DFT results

We ran RPBE//r2SCAN+rVV10 on the reaction O-ZnEt* + H2O → O-Zn(OH)* + C2H6 (co-reactant's ligand exchange; following O-H* + ZnEt2 → O-ZnEt* + C2H6; the grafted Zn is bonded to one O and one OH of the surface) on hydroxylated rutile SnO2(110) with 4.7 terminal OH and 4.7 bridging OH per nm² (periodic surface cell, 1.29 nm²) (remark: r2SCAN+rVV10 missed its lab check on barriers; a lower path may exist; sensitive to the slab's thickness) and found that its forward reaction barrier from the adsorbed state is 1.11 eV and its apparent barrier referenced to separated reactants is 0.84 eV.
When a Ga atom (neighbours O at 1.85 and 1.92 Å; H at 1.69 Å; nearest metal Zn at 3.21 Å; 1.69 Å from the defect) with the most spin in its sphere at an O vacancy holding one H (charge 0; as H on metal; the missing O was bonded to 2 Ga and 1 Zn; nearest metals Zn at 1.7 Å, Ga at 2.1 Å, Ga at 2.5 Å, Ga at 3.0 Å and Ga at 3.2 Å) in amorphous Ga-Zn oxide (Ga:Zn = 2:1) is calculated with r²SCAN (remark: not checked against measurements; a learned potential made the glass; it may ionize in a larger cell; this method's Ga and In couplings were 30 to 70% too small in two measured radicals; the isotropic part lacks core polarization; this form is never the stable one in HSE06), the Fermi contact term of the ⁶⁹Ga nucleus is 2898 MHz, the smallest-magnitude principal value of the ⁶⁹Ga hyperfine tensor is 2828 MHz, the ⁶⁹Ga hyperfine tensor eigenvalue of second-largest magnitude is 2835 MHz and the largest-magnitude principal component of the gallium-69 hyperfine interaction is 3032 MHz.